alpha-lithium iodate | DFT-HSE06 | calculated Eg (direct) 5.157 eV